1. amorphous InGaZnO4, O atom (bonded to 1 Ga and 2 Zn; 3.21 Å from the defect) at interstitial H (charge -1; as a hydroxyl; nearest metals Zn at 2.3 Å, Zn at 2.5 Å, Zn at 2.6 Å, In at 2.7 Å and Ga at 3.3 Å): r2SCAN meta-GGA (remark: such values missed their lab check; a learned potential made the glass; it may ionize in a larger cell; metals trap two of the electrons, and in HSE06 such forms are almost never as stable as charge +1) quadrupole coupling C_Q of ¹⁷O 4.63 MHz, field-gradient asymmetry η 0.73